The reaction NH3(g) → NH2* + H* (dissociative adsorption; NH2 goes to the Sc atom and H to the N atom) at two bonded surface atoms (bare Sc and bare N) on clean (10-10)-oriented GaN surface (cell cross-section 1.32 nm² parallel to the surface) was studied in transition-state theory on ωB97M-V//r2SCAN+rVV10 (remark: r2SCAN+rVV10 missed its lab check on barriers), where its log10 k (s⁻¹) for barrier crossing from the adsorbed state, 700 °C equals 9.5, its log10 k (s⁻¹) for barrier crossing from the adsorbed state, 900 °C equals 10.1 and its log10 k (s⁻¹) for barrier crossing from the adsorbed state, 1100 °C equals 10.6.
The reaction N-H* + B(NMe2)3 → N-B(NMe2)2* + HNMe2 (first ligand exchange) on β-Si3N4(0001) surface with 6.0 NH2/nm² and 6.0 NH/nm² (calculated in a cell of 1.50 square nanometers) was studied in transition-state theory on r2SCAN+rVV10 (remark: this method missed its lab check on barriers), where its log10 k for the surface reaction of the adsorbed reactant (k in s⁻¹, 100 °C) equals -15.2, its log10 k for the surface reaction of the adsorbed reactant (k in s⁻¹, 200 °C) equals -9.5, its log10 k for the surface reaction of the adsorbed reactant (k in s⁻¹, 300 °C) equals -5.7 and its log10 k for the surface reaction of the adsorbed reactant (k in s⁻¹, 400 °C) equals -3.0.
The etch step (*Si)GeF3 + HF(g) + H2O(g) → *SiH + GeF4(g) + H2O(g) (HF breaking the last Ge-Si back bond, with H2O as the proton's relay; once the site has reacted with 2 HF) on (2×1) Si0.5Ge0.5(100) with one hydrogen atom chemisorbed on each atom of the surface dimers (reacting Ge initially has nearest neighbors F at 1.73, 1.75 and 1.75 Å and Si at 2.39 Å and loses its bond to the one at 2.39 Å, 1.22 nm² cell) was studied in transition-state theory on rev-vdW-DF2//r2SCAN+rVV10 (remark: r2SCAN+rVV10 missed its lab check on barriers; a lower path may exist; one random arrangement of the alloy), where its log₁₀ of the surface reaction rate constant k (s⁻¹) from the adsorbed state at 25 °C equals -25.9, its log₁₀ of the surface reaction rate constant k (s⁻¹) from the adsorbed state at 250 °C equals -10.2 and its log₁₀ of the surface reaction rate constant k (s⁻¹) from the adsorbed state at 600 °C equals -1.9.
The reaction O-SiHCl2* + H2O2 → O-SiHCl(OOH)* + HCl (co-reactant's ligand exchange; following O-H* + SiHCl3 → O-SiHCl2* + HCl; the grafted Si is bonded to one O of the surface) on α-cristobalite SiO2(101) surface with 4.9 single silanol groups/nm² (calculated in a cell of 1.63 square nanometers) was studied in transition-state theory on r2SCAN+rVV10 (remark: this method missed its lab check on barriers; a higher saddle may lie on the way), where its log10 k for the surface reaction of the adsorbed reactant (k in s⁻¹, 300 °C) equals 7.0 and its log10 k for the surface reaction of the adsorbed reactant (k in s⁻¹, 400 °C) equals 7.5.
Within transition-state theory on r2SCAN+rVV10, the etch step CF3I(g) → CF2 (near the surface, with no covalent bond to it) + F (on 1 Si) + I (on 1 C and 1 Si) (CF3I breaking its C-I bond) on bare 4H-SiC(11-20) (1.07 nm² cell) (remark: not checked against measurements) is found to have a log10 k (k in s⁻¹) at 25 °C, starting from the adsorbed state of 7.3, a log10 k (k in s⁻¹) at 250 °C, starting from the adsorbed state of 9.4 and a log10 k (k in s⁻¹) at 600 °C, starting from the adsorbed state of 10.6.
The etch step *OH + *OH → *O + H2O(g) (H2O forming from OH and a neighbouring OH; once the site has reacted with 2 HBr) on bare RuO2(110) (1.18 nm² cell) was studied in transition-state theory on rev-vdW-DF2//r2SCAN+rVV10 (remark: not checked against measurements; its electronic state is in doubt; r2SCAN+rVV10's magnetism here may be an artefact; the initial surface may have a lower form; the products lie above the transition state), where its log10 of the rate coefficient for barrier crossing in s⁻¹ at 25 °C equals -18.6, its log10 of the rate coefficient for barrier crossing in s⁻¹ at 250 °C equals -4.6 and its log10 of the rate coefficient for barrier crossing in s⁻¹ at 600 °C equals 2.8.
The reaction O-H* + Zr(MeCp)2Me(OMe) → O-Zr(MeCp)2(OMe)* + CH4 (first ligand exchange) on hydroxylated m-ZrO2(-111) with 4.5 bridging OH per nm² (calculated in a cell of 1.33 square nanometers) was studied in transition-state theory on rev-vdW-DF2//r2SCAN+rVV10 (remark: r2SCAN+rVV10 missed its lab check on barriers), where its log10 k for the surface reaction of the adsorbed reactant (k in s⁻¹, 100 °C) equals 7.0, its log10 k for the surface reaction of the adsorbed reactant (k in s⁻¹, 200 °C) equals 8.3, its log10 k for the surface reaction of the adsorbed reactant (k in s⁻¹, 300 °C) equals 9.2 and its log10 k for the surface reaction of the adsorbed reactant (k in s⁻¹, 400 °C) equals 9.8.
Within transition-state theory on rev-vdW-DF2//r2SCAN+rVV10, the ligand transfer O* + COCl2 → O-COCl* + Cl*, which hands Cl to a top Sn atom (originally bonded to 5 O) on clean rutile SnO2(110) surface (simulation cell with a 1.29 nm² cross-section parallel to the surface) (remark: not checked against measurements; sensitive to the slab's thickness) is found to have a log10 k_forward (s⁻¹) from the initial state, 150 °C of 9.9, a log10 k_forward (s⁻¹) from the initial state, 250 °C of 10.3 and a log10 k_forward (s⁻¹) from the initial state, 350 °C of 10.6.
The reaction O-H* + O-TaCl4* → (O)2TaCl3* + HCl (later ligand exchange; following O-H* + TaCl5 → O-TaCl4* + HCl; the grafted Ta is bonded to one O and two OH of the surface) on α-phase Al2O3(0001) surface after hydroxylation, with an areal density of bridging OH of 15.3 nm⁻² (cell cross-section 1.37 nm² parallel to the surface) was studied in transition-state theory on r2SCAN+rVV10 (remark: this method missed its lab check on barriers; a higher saddle may lie on the way; the products lie above the transition state), where its log10 of the rate coefficient for crossing the barrier, in s⁻¹, at 100 °C equals 6.1, its log10 of the rate coefficient for crossing the barrier, in s⁻¹, at 200 °C equals 7.5, its log10 of the rate coefficient for crossing the barrier, in s⁻¹, at 300 °C equals 8.4 and its log10 of the rate coefficient for crossing the barrier, in s⁻¹, at 400 °C equals 9.1.
Within transition-state theory on HSE06-D3(BJ)//r2SCAN+rVV10 with a CCSD(T) cluster correction, the reaction CH3* → CH2* + H* (decomposition of an adsorbed fragment; the group's H moves to a surface C atom that is bonded to its site) at two bonded surface atoms (C-CH3 and bare C) on otherwise H-covered diamond(110) (calculated in a cell of 1.07 square nanometers) (remark: r2SCAN+rVV10 missed its lab check on barriers) is found to have a log_10 of the elementary rate constant k in s⁻¹ for passage over the barrier at T = 700 °C of 4.7, a log_10 of the elementary rate constant k in s⁻¹ for passage over the barrier at T = 900 °C of 6.2 and a log_10 of the elementary rate constant k in s⁻¹ for passage over the barrier at T = 1100 °C of 7.2.
The etch step (*Si)3Si(OH) + HF(g) + H2O(g) → (*Si)3SiF + H2O(g) + H2O(g) (HF replacing OH, with H2O as the proton's relay) on OH-functionalized silicon (111) with a single Si-OH bond at each outermost atom (computational cell spanning 1.15 nm² in the surface plane) was studied in transition-state theory on HSE06-D3(BJ)//r2SCAN+rVV10 (remark: r2SCAN+rVV10 missed its lab check on barriers; a higher saddle may lie on the way; the products lie above the transition state), where its log₁₀ of the surface reaction rate constant k (s⁻¹) from the adsorbed state at 25 °C equals -5.4, its log₁₀ of the surface reaction rate constant k (s⁻¹) from the adsorbed state at 250 °C equals 2.4 and its log₁₀ of the surface reaction rate constant k (s⁻¹) from the adsorbed state at 600 °C equals 6.5.
The ligand transfer F* + NbCl5 → Cl* + NbFCl4, which hands Cl to a top Zn atom (originally bonded to 5 F) on ZnF2 surface with (110) orientation (simulation cell with a 1.65 nm² cross-section parallel to the surface) was studied in transition-state theory on rev-vdW-DF2//r2SCAN+rVV10 (remark: r2SCAN+rVV10 missed its lab check on barriers; a higher saddle may lie on the way; a lower path may exist; the products lie above the transition state; the saddle may be that of another motion), where its log10 k (k in s⁻¹) at 150 °C, starting from the adsorbed state equals 6.0, its log10 k (k in s⁻¹) at 250 °C, starting from the adsorbed state equals 7.3 and its log10 k (k in s⁻¹) at 350 °C, starting from the adsorbed state equals 8.1.
Within transition-state theory on rev-vdW-DF2//r2SCAN+rVV10, the reaction In(CH3)2* + H* → InCH3* + CH4(g) (elimination from an adsorbed fragment; the group's CH3 leaves with the other site's H) at two bonded surface atoms (In-H and N-In(CH3)2) on otherwise clean InN(10-10) (1.61 nm² cell) (remark: not checked against measurements; a lower path may exist; the surface rearranged as it relaxed) is found to have a decadic logarithm of the kinetic constant in 1/s from the starting configuration of the reaction path at 400 °C of 3.3, a decadic logarithm of the kinetic constant in 1/s from the starting configuration of the reaction path at 550 °C of 5.2 and a decadic logarithm of the kinetic constant in 1/s from the starting configuration of the reaction path at 700 °C of 6.5.
The reaction O-H* + SiH4 → O-SiH3* + H2 (first ligand exchange) on hydroxylated monoclinic HfO2 (-111) with terminal and bridging OH densities of 2.3 and 2.3 nm⁻² respectively (calculated in a cell of 1.31 square nanometers) was studied in transition-state theory on r2SCAN+rVV10 (remark: this method missed its lab check on barriers; the saddle may be that of another motion), where its log10 k for the surface reaction of the adsorbed reactant (k in s⁻¹, 300 °C) equals 8.7 and its log10 k for the surface reaction of the adsorbed reactant (k in s⁻¹, 400 °C) equals 9.3.
The etch step (*Ge)2(*GeH)Ge(OH) + HF(g) + H2O(g) → (*Ge)2GeF(OH) + *GeH2 + H2O(g) (HF breaking the Ge-Ge dimer bond, with H2O as the proton's relay) on Ge(100)-(2×1), with one OH and one H on each dimer, and every OH on the same side of the row (at the Ge that starts bonded to O at 1.80, Ge at 2.44, Ge at 2.45 and Ge at 2.51 Å, whose 2.51 Å bond breaks, 1.28 nm² cell) was studied in transition-state theory on HSE06-D3(BJ)//r2SCAN+rVV10 (remark: r2SCAN+rVV10 missed its lab check on barriers; a higher saddle may lie on the way), where its log₁₀ of the surface reaction rate constant k (s⁻¹) from the adsorbed state at 25 °C equals -22.6, its log₁₀ of the surface reaction rate constant k (s⁻¹) from the adsorbed state at 250 °C equals -7.0 and its log₁₀ of the surface reaction rate constant k (s⁻¹) from the adsorbed state at 600 °C equals 1.4.
The reaction OH* + H* → O* + H2(g) (elimination from an adsorbed fragment; the group's H leaves with the other site's H, and its O atom bonds to that site) at two neighbouring top atoms (Al-OH and Al-H) on otherwise hydrogen-covered AlN(0001) surface (3/4 ML H, 1.00 nm² supercell) was studied in transition-state theory on HSE06-D3(BJ)//r2SCAN+rVV10 (remark: not checked against measurements; the surface rearranged as it relaxed), where its decadic logarithm of the kinetic constant in 1/s from the starting configuration of the reaction path at 1100 °C equals 10.1, its decadic logarithm of the kinetic constant in 1/s from the starting configuration of the reaction path at 1350 °C equals 10.5 and its decadic logarithm of the kinetic constant in 1/s from the starting configuration of the reaction path at 1600 °C equals 10.8.
The reaction Cl* + H* → HCl(g) (recombinative desorption) at an adatom and the nearest rest atom (Ge-Cl and Sn-H) on otherwise clean Ge(111)-2×2 with adatoms (1.66 nm² cell) was studied in transition-state theory on HSE06-D3(BJ)//r2SCAN+rVV10 (remark: r2SCAN+rVV10 missed its lab check on barriers), where its log10 of the rate coefficient for crossing the barrier, in s⁻¹, at 300 °C equals 3.3, its log10 of the rate coefficient for crossing the barrier, in s⁻¹, at 400 °C equals 4.8 and its log10 of the rate coefficient for crossing the barrier, in s⁻¹, at 500 °C equals 5.9.
Within transition-state theory on ωB97M-V//r2SCAN+rVV10, the ligand transfer O* + PCl3 → O-PCl2* + Cl*, which hands Cl to a top Y atom (originally bonded to 5 O) on bare bixbyite Y2O3(111) (1.94 nm² cell) (remark: not checked against measurements; a barrierless path may exist; a lower path may exist; the ligand ends on another atom) is found to have a log10 k (k in s⁻¹) at 150 °C, starting from the adsorbed state of 10.5, a log10 k (k in s⁻¹) at 250 °C, starting from the adsorbed state of 10.9 and a log10 k (k in s⁻¹) at 350 °C, starting from the adsorbed state of 11.2.
The reaction CCTBA → CO* + C11H10Co2O5* (dissociative adsorption) on bare Cu(111) (0.88 nm² cell) was studied in transition-state theory on r2SCAN+rVV10 (remark: this method missed its lab check on barriers), where its log10 k (s⁻¹) for barrier crossing from the adsorbed state, 100 °C equals 9.8, its log10 k (s⁻¹) for barrier crossing from the adsorbed state, 200 °C equals 10.4, its log10 k (s⁻¹) for barrier crossing from the adsorbed state, 300 °C equals 10.8 and its log10 k (s⁻¹) for barrier crossing from the adsorbed state, 400 °C equals 11.1.
The reaction Cl* + H* → HCl(g) (recombinative desorption) at two bonded surface atoms (In-Cl and As-H) on otherwise clean InAs(110) (1.57 nm² cell) was studied in transition-state theory on r2SCAN+rVV10 (remark: this method missed its lab check on barriers), where its log10 of the rate coefficient for crossing the barrier, in s⁻¹, at 400 °C equals 4.3, its log10 of the rate coefficient for crossing the barrier, in s⁻¹, at 550 °C equals 5.9 and its log10 of the rate coefficient for crossing the barrier, in s⁻¹, at 700 °C equals 7.0.